First-principles data

An O atom (bonded to 3 Ga; 3.67 Å from the defect) at an O vacancy with two H 4.2 and 7.2 Å away (charge +2; as one H on metal and a hydroxyl; the missing O was bonded to 3 Ga; the metals nearest to the vacant site are Ga at 1.9 Å, Ga at 2.2 Å, Ga at 2.3 Å, Ga at 3.0 Å and Ga at 3.0 Å) in non-crystalline In-Ga oxide of metal composition In:Ga = 1:5 was studied in HSE06 on r2SCAN geometries (remark: such values missed their lab check; a learned potential made the glass), where its C_Q(¹⁷O) equals 5.52 MHz.
Within ωB97M-V/SMD//B3LYP-D4, the aqueous reaction HF + GeF2(OH)(OSiH3) → SiH3(OH) + GeF3(OH) (undissociated molecules at 1 mol/L in pure water, no explicit solvent) (remark: checked against only a few measurements; the continuum hydrates HF too weakly) is found to have a reaction free energy at 25 °C of -11.1 kJ mol⁻¹ and a reaction electronic energy of -5.5 kJ mol⁻¹.
The vacancy-sulfur pair (V_{Ga}–S_{N}) in GaN (charge +1, spin 3/2, about C3v symmetry, nucleus: N with 3 Ga at 1.93 to 1.94 Å, with the most spin, mean of 3 alike) was studied in HSE06 (remark: the ground state is unsure), where its smallest-magnitude principal value of the ¹⁴N hyperfine tensor equals -0.76 MHz, its ¹⁴N principal hyperfine coupling constant (middle by magnitude) equals -0.76 MHz, its largest-magnitude principal component of the nitrogen-14 hyperfine interaction equals 38.1 MHz and its core polarisation term of the ¹⁴N isotropic HFCC equals -13.2 MHz.
Within r2SCAN, polar orthorhombic (Pca21) Hf0.75Zr0.25O2 with Ca on 6.25% of the cation sites and compensating vacancies on 3.12% of the O sites (stress-free, one Hf23Zr7Ca2O62 SQS, homogeneous ferroelectric reversal along the tetragonal-mediated path) (remark: the same calculation in r2SCAN+rVV10 missed its lab check; the tetragonal structure is distorted; real films switch at far lower fields) is found to have an intrinsic coercive field for forward switching, from the steepest slope of the energy path of 13.6 MV/cm and an intrinsic coercive field for backward switching, from the steepest slope of the energy path of 9.6 MV/cm.
The reaction N-H* + VCl4 → N-VCl3* + HCl (first ligand exchange) on β-Si3N4(0001) with 6.0 NH2 and 6.0 NH per nm² (1.50 nm² cell) was studied in HSE06-D3(BJ)//r2SCAN+rVV10 (remark: not checked against measurements; other bonds change too), where its reaction energy with both reactants and products at infinite separation equals -0.52 eV, its energy of the adsorbed products relative to the separated reactants, before desorption equals -1.40 eV and its energy cost of desorbing the gaseous product from the surface equals 0.89 eV.
the wet-etch step in which aqueous F⁻ breaks the Si-O bond of the SiO2 cluster model Si(OSiH3)F2-OSiH3 (2 added explicit waters, c(etchant) = 1 mol/L, along the associative path) was studied in ωB97M-V/SMD//B3LYP-D4 (remark: this method missed its lab check; no saddle was found, so a constrained structure stands in for it), where its electronic energy of TS1 (Si–F bond formation) relative to the isolated reactants equals -30.5 kJ mol⁻¹.
Within HSE06 on r2SCAN geometries, an In atom (with a share of the trapped electrons; neighbours O at 2.07, 2.19 and 2.20 Å; nearest metal Ga at 2.54 Å; 2.72 Å from the defect) at interstitial H (charge -1; as a hydroxyl; nearest metals Ga at 2.4 Å, Ga at 2.7 Å, Ga at 2.7 Å, In at 2.7 Å and In at 2.8 Å) in amorphous oxide with a metal composition of In:Ga:Zn = 1:3:2 (remark: such values missed their lab check, which had only other elements; a learned potential made the glass; metals trap two of the electrons, and in HSE06 such forms are almost never as stable as charge +1) is found to have a ¹¹⁵In C_Q of -481 MHz and an asymmetry parameter η of the electric field gradient tensor of 0.05.
Within LDA on r2SCAN+rVV10 geometries, (001)-oriented polar orthorhombic Hf0.5Zr0.5O2 (space group Pca2_1) between short-circuited oxygen-terminated RuO2(100) electrodes (8 cation planes thick, ordered alloy, rutile RuO2 strained to fit the film, abrupt single-domain model, polarization counted from cubic fluorite, with 1/2 N added for each outermost cation at its top interface, polarized away from the top interface) (remark: not checked against measurements; sensitive to spin) is found to have a through-thickness electric field in the film (positive along P, negative against it) of -6.9 MV/cm.